First-principles data

## barium bismuth chloride (Ba2BiCl) (R-3m)
r²SCAN results
r2SCAN-calculated gap in the absence of spin-orbit effects: 0.98 eV